Calculated properties

Compound; Symmetry; System; Method; Remark; Result
corundum (alumina); -; C-C pair (C_O–C_O), charge +1, spin 1/2, about C1 symmetry, nucleus: Al with 5 O at 1.86 to 1.97 Å and 1 C at 2.04 Å, 2.78 Å from the atom with the most spin; r²SCAN on HSE06 geometries; the sign means little, as η is near 1; quadrupole coupling constant C_Q(²⁷Al) 3.55 MHz
reaction Ru(EtCp)(dmpd)* + O* → Ru(cyclo[C(CH2CH2)CHCHCHCH])(dmpd)* + OH* on Ru(10-11); -; dmpd: 2,4-dimethylpentadienyl; harmonic transition-state theory on rev-vdW-DF2; "this method missed its lab check on barriers; an adsorbate's ring lies on the surface, and has nearly left its metal"; base-10 logarithm of the per-site reverse rate constant in s⁻¹ at 300 °C and unit coverages -24.6
single rhenium atom on the (110) face of tantalum; -; -; transition-state theory on RPBE with r²SCAN+rVV10's prefactor; the same calculation in r2SCAN+rVV10 missed its lab check on barriers; "jump rate per path along the easiest diffusion direction at 25 °C 0.0061 s⁻¹; jump rate per path along the easiest diffusion direction at 100 °C 5.0 s⁻¹; jump rate per path along the easiest diffusion direction at 250 °C 11000 s⁻¹; jump rate per path along the easiest diffusion direction at 400 °C 740000 s⁻¹"
gas-phase silylation NbH3Cp2 + SiH4 → NbH3(SiH3)Cp + CpH; -; -; PBE0-D3(BJ) on a saddle from the learned potential OrbMol-v2; "not checked against measurements; DFT didn't confirm this saddle"; E_el(TS) − ΣE_el(isolated reactants) for the singlet path 216.4 kJ/mol
Hf0.75Zr0.25O2 + 6.25 at.% Al (cation basis), orthorhombic Pbca, antipolar, with 1.56% of O sites empty to balance the dopant charge; -; fully relaxed, single Hf23Zr7Al2O63 SQS; r2SCAN; not checked against measurements; "pseudocubic lattice parameter, shortest axis 5.002 angstrom; intermediate edge length of the pseudocubic cell 5.063 angstrom; length of the longest pseudocubic cell edge 5.210 angstrom"
CH3CHOH(ads) on Ir(111) precovered with cyclopentadienyl (Cp) groups at 1.9 per nm²; -; periodic surface cell of 1.61 square nanometres; optB88-vdW//rev-vdW-DF2; "the same calculation in rev-vdW-DF2 missed its lab check on clean surfaces; the layer has a lower arrangement that the search missed"; E_form (ref. CH4(g), H2O(g), H2(g)) 1.22 eV
nickel monoaluminide (NiAl); Pm-3m, #221; Os atom occupying a Ni lattice site (Os_Ni), element-rich limits at μ_i = μ_i(pure element) or where a vacancy formation energy reaches zero, other compounds neglected; optB86b-vdW on r²SCAN geometries; not checked against measurements; "Os impurity formation energy in the Ni-rich limit, referenced to bulk Os 0.63 eV; Os impurity formation energy in the Al-rich limit, referenced to bulk Os -0.44 eV"
CuBe; Pm-3m, #221; [111] tensile deformation with full transverse and shear relaxation; r2SCAN; past the first instability in r2SCAN; "strain perpendicular to both the pulling direction and [1-10] at 27.5% axial extension -5.1 %; strain perpendicular to both the pulling direction and [1-10] at 30% axial extension -5.7 %"